Calculated properties

NbGeO4 (space group P2/c) | PBE (remark: doubtful: it includes the strain energy of another functional's geometry) | formation energy -2.0 eV per atom
Ag3Sn (space group Pm-3m) | PET-OMAD-S (machine-learned potential) | formation energy 0.0 eV per atom; vs lab value: Ag3Sn (Pmmn): formation enthalpy -16.8 kJ/mol (298 K)
Li2CuBi (space group Fm-3m) | LDA | formation energy -0.2 eV per atom
WMo2ReTe8 (space group Pmm2) | MACE-MPA-0 (machine-learned potential) (remark: doubtful: it includes the strain energy of another functional's geometry) | formation energy -0.2 eV per atom
Nb3Ru2CoGe3 (space group Ima2) | PBE | formation energy -0.4 eV per atom
orthorhombic LaYO3 (space group Pnma), started as Pna21 | PBE | formation energy -3.5 eV per atom
Sn2GeSeTe2 (space group P-3m1) | r2SCAN | formation energy -0.2 eV per atom
CsCdI2Br (space group Fmmm) | LDA | formation energy -1.3 eV per atom
MoMn (space group Cmmm) | PBEsol | formation energy 0.1 eV per atom
lead metagermanate (PbGeO3) (space group R32) | r²SCAN+rVV10 | formation energy -1.4 eV per atom
VPt2Te6, sheet | r2SCAN (remark: doubtful: it includes the strain energy of another functional's geometry) | formation energy -0.4 eV per atom
PdPt3Si4 (space group Pm) | PBE | formation energy -0.6 eV per atom
delta′-niobium nitride (space group P63/mmc), started as NiAs type | PET-OMAD-S (machine-learned potential) | formation energy -1.2 eV per atom; vs lab value: NbN (phase not stated): formation enthalpy -56.2 kcal/mol (298 K)
Nb3IrSi4 (space group Pm) | r²SCAN+rVV10 (remark: doubtful: it includes the strain energy of another functional's geometry) | formation energy -0.5 eV per atom
Bi2ScAlO6 (space group P4/mmm) | PBE | formation energy -2.0 eV per atom
AgAuTe (space group Cmcm) | PW91 (remark: doubtful: it includes the strain energy of another functional's geometry) | formation energy 0.0 eV per atom
HfGeO4 (space group Cmmm) | vdW-DF-cx (remark: doubtful: it includes the strain energy of another functional's geometry) | formation energy -2.6 eV per atom
MnCoNi2 (space group R3m) | PBEsol | formation energy 0.1 eV per atom
SnSi2 (space group P3m1) | MS2 (remark: doubtful: it includes the strain energy of another functional's geometry) | formation energy 0.2 eV per atom
enargite (Cu3AsS4) | SCAN (remark: doubtful: it includes the strain energy of another functional's geometry) | formation energy -0.3 eV per atom; vs lab value: formation enthalpy -179 kJ/mol (enargite, 298.15 K)
Zn5Se2Te3 (space group R3m) | PET-MAD-S 1.6 (machine-learned potential) | formation energy -0.7 eV per atom
PtSSe (space group P-3m1), P-3m1 order with 12% unlike pairs | PBE+D3(BJ) | formation energy -0.4 eV per atom
NbW2ReS8 (space group Pmm2) | LDA (remark: doubtful: it includes the strain energy of another functional's geometry) | formation energy -1.0 eV per atom
KBiHf2O6 (space group P4/mmm) | MS2 (remark: doubtful: it includes the strain energy of another functional's geometry) | formation energy -2.8 eV per atom
Mg3Co5O8 (space group Pm) | PBE (remark: not the ground state; doubtful: it includes the strain energy of another functional's geometry) | formation energy -1.4 eV per atom
CaNi2F8 (space group I422) | PBE+U | formation energy -2.5 eV per atom
Cs2Au2Br5I (space group Fmm2) | PET-MAD-S 1.6 (machine-learned potential) | formation energy -1.1 eV per atom
Li2BiNbO6 (space group R-3) | LDA | formation energy -2.2 eV per atom
Ni4MnFe3 (space group I4/mmm) | PBE | formation energy 0.0 eV per atom
Sc2Ni2N3Cl3 (space group P-6m2) | SevenNet-l3i5 (machine-learned potential) | formation energy -0.6 eV per atom
ScGe2NbO6 (space group Amm2) | PBE | formation energy -2.2 eV per atom
Pd2Pt6GeSi7 (space group Pm) | PBEsol | formation energy -0.7 eV per atom